{"compound": "MgGeP2", "space_group": "Pca21", "method": "DFT (r2SCAN)", "formation energy [eV/atom]": -0.4}